compound & space group & case & functional & remark & theoretical E$_{g}$ [eV] & experiment \\
\hline
tetragonal AgNi$_{2}$VS$_{4}$ & P$\bar{4}$2m & -1.2% uniaxial strain along [110] & r2SCAN+rVV10 & - & 0.00 & - \\
tetragonal Ag$_{2}$CuAsTe$_{4}$ & I$\bar{4}$ & +2% biaxial strain in the (110) plane, other dimensions held & HISS & doubtful & 0.56 & - \\
Hf3SSe3Te2 & P3m1 & - & HSE06+D3(BJ) & - & 0.00 & - \\
tetragonal TaNO & I4$_{1}$md & - & PBEsol & - & 1.49 & TaNO (P21/c): band gap = 2.5 eV \\